DFT results

With DFT (r2SCAN), we obtain for Se impurity on the As site at the Pd(001)/GaAs(001) interface (at a coverage of 1.56 × 10¹⁴ atoms cm⁻²) (remark: the reference site may not be converged; a lone dopant may differ; an idealized interface; this method failed its lab check on Si and Ge) an interface segregation energy with respect to a bulk-like site in GaAs of -1.08 eV.
Calculations on an interstitial chlorine impurity at the film-substrate interface of GeO2 on Ge(001) (at a coverage of 1.55 × 10¹⁴ atoms cm⁻²) with hybrid DFT (HSE06) (remark: another sort of site lies lower; a nearly equal site gives another shift; an idealized interface; this method failed its lab check) yield an interface segregation energy E_seg with respect to bulk Ge of -1.76 eV.
Calculations on aluminum replacing silicon at the interface between NiSi2(110) and Si(110) (at a coverage of 0.8 × 10¹⁴ atoms cm⁻²) with DFT (r2SCAN) (remark: the reference site may not be converged; an idealized interface; this method failed its lab check) yield an interface segregation energy E_seg with respect to bulk Si of -1.87 eV and an interface segregation energy with respect to a bulk-like site in NiSi2 of 0.02 eV.
With hybrid DFT (HSE06), we obtain for sulfur replacing germanium at the interface between NiGe(001) and Ge(001) (at a coverage of 1.03 × 10¹⁴ atoms cm⁻²) (remark: the contact is strongly strained; the reference site may not be converged; an idealized interface; the same calculation in r2SCAN failed its lab check) an interface segregation energy E_seg with respect to bulk Ge of -2.18 eV, an interface segregation energy with respect to a bulk-like site in NiGe of -1.05 eV and a transfer energy from bulk Ge to bulk NiGe of -1.13 eV.
Calculations on a substitutional Se impurity (Ge or Si site) at the Si0.75Ge0.25-on-Si(110) interface (at a coverage of 1.19 × 10¹⁴ atoms cm⁻²) with hybrid DFT (HSE06) (remark: the alloy is an ordered stand-in) yield an interface segregation energy E_seg with respect to bulk Si of -0.06 eV, an interface segregation energy with respect to a bulk-like site in Si0.75Ge0.25 of 0.02 eV and a transfer energy from bulk Si to bulk Si0.75Ge0.25 of -0.08 eV.
Calculations on O interstitial at the TiN(001)/Si(001) interface (at a coverage of 1.35 × 10¹⁴ atoms cm⁻²) with DFT (r2SCAN) (remark: the contact is strongly strained; an idealized interface; this method failed its lab check) yield an interface segregation energy E_seg with respect to bulk Si of -1.64 eV, an interface segregation energy with respect to a bulk-like site in TiN of -5.66 eV and a transfer energy from bulk Si to bulk TiN of 4.02 eV.
Calculations on arsenic replacing silicon at the interface between CoSi(001) and Si(001) (at a coverage of 0.67 × 10¹⁴ atoms cm⁻²) with DFT (r2SCAN) (remark: a nearly equal site gives another shift; the contact is strongly strained; the reference site may not be converged; an idealized interface; this method failed its lab check) yield an interface segregation energy E_seg with respect to bulk Si of -0.74 eV and an interface segregation energy with respect to a bulk-like site in CoSi of -2.03 eV.
With hybrid DFT (HSE06), we obtain for Zn in place of Ga or In at the interface of In0.5Ga0.5As on InP(001) (1.43×10¹⁴ per cm²) an interface segregation energy with respect to a bulk-like site in InP of -0.25 eV, an interface segregation energy with respect to a bulk-like site in In0.5Ga0.5As of 0.04 eV and an energy of partitioning from InP into In0.5Ga0.5As of -0.30 eV.
Calculations on Se in place of P at the interface of TiN(001) on InP(001) (0.72×10¹⁴ per cm²) with DFT (r2SCAN) (remark: the reference site may not be converged; an idealized interface; this method failed its lab check on Si and Ge) yield an interface segregation energy with respect to a bulk-like site in InP of -1.13 eV.
With DFT (r2SCAN), we obtain for Pd in place of Ni at the interface of NiSi0.5Ge0.5(010) on Si0.5Ge0.5(001) (0.81×10¹⁴ per cm²) (remark: an idealized interface; this method failed its lab check) an interface segregation energy with respect to a bulk-like site in NiSi0.5Ge0.5 of -0.24 eV and an n-type SBH modulation by the interfacial dopant, relative to the undoped contact of -0.01 eV.
With DFT (r2SCAN), we obtain for an interstitial fluorine impurity at the film-substrate interface of GeO2 on Ge(001) (at a coverage of 0.78 × 10¹⁴ atoms cm⁻²) (remark: a nearly equal site gives another shift; an idealized interface; this method failed its lab check) an interface segregation energy E_seg with respect to bulk Ge of -0.74 eV.
Calculations on H_i at the NiSi(101)/Si(111) interface (at a coverage of 1.95 × 10¹⁴ atoms cm⁻²) with DFT (r2SCAN) (remark: an idealized interface; this method failed its lab check) yield an interface segregation energy E_seg with respect to bulk Si of -1.69 eV, an interface segregation energy with respect to a bulk-like site in NiSi of -1.02 eV, a transfer energy from bulk Si to bulk NiSi of -0.67 eV and an n-type SBH modulation by the interfacial dopant, relative to the undoped contact of 0.24 eV.
With DFT (r2SCAN), we obtain for O_i at the TiSi(101)/Si(001) interface (at a coverage of 0.84 × 10¹⁴ atoms cm⁻²) (remark: another sort of site lies lower; an idealized interface; this method failed its lab check) an interface segregation energy E_seg with respect to bulk Si of -0.26 eV, an interface segregation energy with respect to a bulk-like site in TiSi of -1.13 eV and an n-type SBH modulation by the interfacial dopant, relative to the undoped contact of -0.04 eV.
With DFT (r2SCAN), we obtain for an interstitial sodium impurity at the film-substrate interface of Si0.5Ge0.5 on Si(001) (at a coverage of 0.84 × 10¹⁴ atoms cm⁻²) (remark: the alloy is an ordered stand-in) an interface segregation energy E_seg with respect to bulk Si of -0.22 eV and an interface segregation energy with respect to a bulk-like site in Si0.5Ge0.5 of 0.02 eV.
Calculations on Al replacing Ge or Si at the interface of SiO2 grown on Si0.5Ge0.5(001) (at a coverage of 1.62 × 10¹⁴ atoms cm⁻²) with DFT (r2SCAN) (remark: an idealized interface; this method failed its lab check) yield an interface segregation energy with respect to a bulk-like site in Si0.5Ge0.5 of -0.97 eV.
With DFT (r2SCAN), we obtain for a substitutional Ga impurity (Ge or Si site) at the Si0.5Ge0.5-on-Si(110) interface (at a coverage of 0.6 × 10¹⁴ atoms cm⁻²) (remark: the alloy is an ordered stand-in) an interface segregation energy E_seg with respect to bulk Si of -0.22 eV and an interface segregation energy with respect to a bulk-like site in Si0.5Ge0.5 of 0.03 eV.
With DFT (r2SCAN), we obtain for F_i at the TiSi(101)/Si(001) interface (at a coverage of 0.84 × 10¹⁴ atoms cm⁻²) (remark: another sort of site lies lower; an idealized interface; this method failed its lab check) an interface segregation energy E_seg with respect to bulk Si of -1.25 eV, an interface segregation energy with respect to a bulk-like site in TiSi of -1.99 eV and an n-type SBH modulation by the interfacial dopant, relative to the undoped contact of 0.00 eV.
Calculations on Hf replacing Si at the interface between Si(001) and SiO2, graded interface structure (at a coverage of 1.69 × 10¹⁴ atoms cm⁻²) with DFT (r2SCAN) (remark: a nearly equal site gives another shift; an idealized interface; this method failed its lab check) yield an interface segregation energy E_seg with respect to bulk Si of -3.68 eV and a dopant-induced potential step at the SiO2/Si interface (positive when SiO2 bands rise relative to Si) of 0.38 eV.
Calculations on Si in place of Ga at the interface of Pt(001) on GaN(0001) (0.71×10¹⁴ per cm²) with DFT (r2SCAN) (remark: a nearly equal site gives another shift; the reference site may not be converged; an idealized interface; this method failed its lab check on Si and Ge) yield an interface segregation energy with respect to a bulk-like site in GaN of -1.05 eV.
With DFT (r2SCAN), we obtain for Al-doped WSi2(110)/Si(111) interface (Al on Si site) (at a coverage of 0.49 × 10¹⁴ atoms cm⁻²) (remark: the contact is strongly strained; an idealized interface; this method failed its lab check) an interface segregation energy E_seg with respect to bulk Si of -1.31 eV and an interface segregation energy with respect to a bulk-like site in WSi2 of -0.42 eV.
With DFT (r2SCAN), we obtain for Bi-doped Ti5Si3(10-11)/Si(001) interface (Bi on Si site) (at a coverage of 1.69 × 10¹⁴ atoms cm⁻²) (remark: another sort of site lies lower; the contact is strongly strained; a lone dopant may differ; an idealized interface; this method failed its lab check) an interface segregation energy E_seg with respect to bulk Si of -0.79 eV, an interface segregation energy with respect to a bulk-like site in Ti5Si3 of -1.34 eV and a transfer energy from bulk Si to bulk Ti5Si3 of 0.55 eV.
With DFT (r2SCAN), we obtain for Y_Ti substitutional defect at the Si0.5Ge0.5(001)/C49-TiSi2(010) interface (at a coverage of 1.62 × 10¹⁴ atoms cm⁻²) (remark: an idealized interface; this method failed its lab check) a segregation energy from bulk C49-TiSi2 of -1.57 eV and an n-type SBH modulation by the interfacial dopant, relative to the undoped contact of -0.07 eV.
With hybrid DFT (HSE06), we obtain for a substitutional N impurity (Ge or Si site) at the Si0.75Ge0.25-on-Si(001) interface (at a coverage of 1.69 × 10¹⁴ atoms cm⁻²) (remark: another sort of site lies lower; the alloy is an ordered stand-in; a nearly equal site gives another shift) an interface segregation energy E_seg with respect to bulk Si of -0.14 eV, an interface segregation energy with respect to a bulk-like site in Si0.75Ge0.25 of -0.02 eV, a transfer energy from bulk Si to bulk Si0.75Ge0.25 of -0.12 eV and a change in the band discontinuities (Si0.75Ge0.25 minus silicon) of 0.05 eV.
Calculations on NiSi0.5Ge0.5(10-1)/Si0.5Ge0.5(111) interface with P substituted for Ge or Si (at a coverage of 1.88 × 10¹⁴ atoms cm⁻²) with hybrid DFT (HSE06) (remark: an idealized interface; the same calculation in r2SCAN failed its lab check) yield an interface segregation energy with respect to a bulk-like site in Si0.5Ge0.5 of -1.48 eV, an interface segregation energy with respect to a bulk-like site in NiSi0.5Ge0.5 of -0.73 eV, an energy of partitioning from Si0.5Ge0.5 into NiSi0.5Ge0.5 of -0.75 eV and an n-type SBH modulation by the interfacial dopant, relative to the undoped contact of 0.06 eV.
With DFT (r2SCAN), we obtain for Pt dopant on the interfacial Ni site of the NiGe(101)/Ge(111) contact (at a coverage of 1.79 × 10¹⁴ atoms cm⁻²) (remark: an idealized interface; this method failed its lab check) an interface segregation energy with respect to a bulk-like site in NiGe of -0.28 eV and an n-type SBH modulation by the interfacial dopant, relative to the undoped contact of -0.03 eV.
With hybrid DFT (HSE06), we obtain for a substitutional Tl impurity (Ge or Si site) at the Si0.75Ge0.25-on-Si(001) interface (at a coverage of 1.69 × 10¹⁴ atoms cm⁻²) (remark: the alloy is an ordered stand-in) an interface segregation energy E_seg with respect to bulk Si of -0.18 eV, an interface segregation energy with respect to a bulk-like site in Si0.75Ge0.25 of 0.04 eV and a transfer energy from bulk Si to bulk Si0.75Ge0.25 of -0.22 eV.
With DFT (r2SCAN), we obtain for C substituting for As at the As-terminated ErAs(001)/GaAs(001) interface (at a coverage of 1.56 × 10¹⁴ atoms cm⁻²) (remark: an idealized interface; this method failed its lab check on Si and Ge) an interface segregation energy with respect to a bulk-like site in GaAs of -0.26 eV, an interface segregation energy with respect to a bulk-like site in ErAs of -1.04 eV and an energy of partitioning from GaAs into ErAs of 0.79 eV.
With hybrid DFT (HSE06), we obtain for C in place of N at the interface of TiN(111) on GaN(10-10) (3.03×10¹⁴ per cm²) (remark: the contact is strongly strained; the reference site may not be converged; a lone dopant may differ; an idealized interface; the same calculation in r2SCAN failed its lab check on Si and Ge) an interface segregation energy with respect to a bulk-like site in GaN of -1.82 eV, an interface segregation energy with respect to a bulk-like site in TiN of 0.72 eV and an energy of partitioning from GaN into TiN of -2.54 eV.
Calculations on interstitial fluorine at the interface of silicon grown on (001)-oriented Si0.75Ge0.25 (at a coverage of 1.66 × 10¹⁴ atoms cm⁻²) with DFT (r2SCAN) (remark: the alloy is an ordered stand-in) yield an interface segregation energy with respect to a bulk-like site in Si0.75Ge0.25 of -0.06 eV, an interface segregation energy E_seg with respect to bulk Si of -0.01 eV and a partitioning energy (bulk Si minus bulk Si0.75Ge0.25) of -0.05 eV.
With DFT (r2SCAN), we obtain for indium replacing silicon at the interface between TiN(001) and Si(001) (at a coverage of 1.35 × 10¹⁴ atoms cm⁻²) (remark: an idealized interface; this method failed its lab check) an interface segregation energy E_seg with respect to bulk Si of -1.70 eV and an n-type SBH modulation by the interfacial dopant, relative to the undoped contact of 0.10 eV.
With DFT (r2SCAN), we obtain for Ti_Co at the 7-fold CoSi2(001)/Si(001) interface (at a coverage of 1.69 × 10¹⁴ atoms cm⁻²) (remark: another sort of site lies lower; the contact is strongly strained; a lone dopant may differ; an idealized interface; this method failed its lab check) an interface segregation energy with respect to a bulk-like site in CoSi2 of -0.83 eV.
Calculations on B-doped TiSi(111)/Si(001) interface (B on Si site) (at a coverage of 0.56 × 10¹⁴ atoms cm⁻²) with DFT (r2SCAN) (remark: the reference site may not be converged; an idealized interface; this method failed its lab check) yield an interface segregation energy E_seg with respect to bulk Si of -0.94 eV and an interface segregation energy with respect to a bulk-like site in TiSi of -0.64 eV.